{"formula": "Li2MnV3O8", "sg": "R3m", "case": "on the lattice of Li2MnNb3O8", "xc": "DFT-PBE", "maximum site-projected spin moment [μB]": 4.603}
{"formula": "TiCrO3F2", "sg": "Cmcm", "xc": "PBE+U", "maximum site-projected spin moment [μB]": 2.550}